DFT results

## B/P co-doped amorphous silica (3 B and 2 P per 14 Si, Si₂₈B₆P₄O₇₅ supercell), reaction P-O + NH3 → P-NH2 + H-O of one molecule with one P-O bond, one typical site, d(P–O) = 1.57 Å, ∠P–O–Si = 138°, attacked P coordination 4 O, leaving O coordination 1 P + 1 Si
transition-state theory on r2SCAN+rVV10 results
remark: not checked against measurements; the glass is a bond-switching model; other bonds change too; the highest of 2 saddles; the H passes by way of another atom; a higher saddle may lie on the way; no tunnelling or back reaction
log10 of the reaction rate per bond in s⁻¹ at 400 °C, in equilibrium with the gas at 1 bar: -6.0
log10 of the reaction rate per bond in s⁻¹ at 900 °C, in equilibrium with the gas at 1 bar: -1.4

## hydrogenated a-Si containing 10 atomic percent hydrogen (represented by H₁₂Si₁₀₈), reaction Si-Si + HF → Si-F + H-Si of one molecule with one Si-Si bond, at one 2.43 Å bond picked for a low product, with the attacked Si bonded to 4 Si, and the leaving Si to 4 Si at angles of 62°, 91° and 119° to the bond
transition-state theory on r2SCAN+rVV10 results
remark: not checked against measurements; a learned potential made the glass; other bonds change too; some cells of the glass have a lower form; the highest of 2 saddles; no tunnelling or back reaction
log10 of the reaction rate per bond in s⁻¹ at 400 °C, in equilibrium with the gas at 1 bar: 4.8
log10 of the reaction rate per bond in s⁻¹ at 900 °C, in equilibrium with the gas at 1 bar: 5.4